1. hexagonal YMgAu [P-62m]: the RPA on the bulk modulus (on r2SCAN's orbitals) bulk modulus by the RPA 81.4 GPa
2. monoclinic Hf4CO [P21/c]: the RPA on the bulk modulus (on r2SCAN's orbitals) bulk modulus by the RPA 191 GPa